0.25 ML O(hcp)/Ru(0001)-(2×2), N atom (bonded to H, C and N) of intact adsorbed benzotriazole, adsorbed at an areal density of 0.99/nm² | r2SCAN+rVV10 | interatomic distance between bonded N and H atoms: 1.01 Å | interatomic distance between bonded N and C atoms: 1.36 Å | N–N bond length: 1.37 Å | vertical position with respect to the top non-H surface atom prior to adsorption: 1.9 Å